DFT results

bixbyite In2O3 (space group Ia-3, No. 206), osmium atom occupying an indium lattice site, indium site having 6 oxygen neighbours, mean distance 2.18 Å, excess of spin-up over spin-down worth 2 μB at charge +3 and 3 μB at charge +2, charge +3 relaxed to a metastable form; DD-r2SCAN (remark: such values missed their lab check); relaxation energy in charge state +3, from the equilibrium geometry of charge state +2: 0.82 eV; Huang–Rhys factor on the q = +3 potential energy surface, starting from the q = +2 structure: 19; effective phonon energy at charge +3, +3/+2 configuration coordinate: 39 meV; relaxation energy in charge state +2, from the equilibrium geometry of charge state +3: 0.94 eV; Huang–Rhys factor on the q = +2 potential energy surface, starting from the q = +3 structure: 21; effective phonon energy at charge +2, +3/+2 configuration coordinate: 40 meV